amorphous InGaZnO4, O atom (bonded to 2 In and 2 Zn at 1.91 to 2.33 Å), defect-free, quenched sample 5 by r²SCAN (remark: such values missed their lab check; a learned potential made the glass) → ¹⁷O quadrupolar coupling constant C_Q -2.85 MHz, EFG tensor asymmetry 0.78
amorphous In-Zn-O with In:Zn = 1:1, O atom (bonded to 4 In; 2.75 Å from the defect) at interstitial H (charge -1; as H on metal; nearest metals In at 1.8 Å, Zn at 1.9 Å, In at 2.5 Å, In at 2.8 Å and Zn at 2.8 Å) by r²SCAN (remark: such values missed their lab check; a learned potential made the glass; usually not the lowest form at this charge) → ¹⁷O quadrupolar coupling constant C_Q -2.24 MHz, EFG tensor asymmetry 0.41
amorphous phase of In-Ga-Zn-O with 4:2:3 cation stoichiometry, O atom (bonded to 1 In, 2 Ga and 1 Zn at 2.00 to 2.13 Å), defect-free, melt-quenched sample 4 by r²SCAN (remark: such values missed their lab check; a learned potential made the glass) → ¹⁷O quadrupolar coupling constant C_Q 1.12 MHz, EFG tensor asymmetry 0.22
amorphous phase of In-Ga-Zn-O with 2:1:2 cation stoichiometry, O atom (bonded to 2 In and 1 Zn at 1.99 to 2.08 Å), defect-free, melt-quenched sample 3 by r²SCAN with semicore states (remark: such values missed their lab check; a learned potential made the glass) → ¹⁷O quadrupolar coupling constant C_Q 4.58 MHz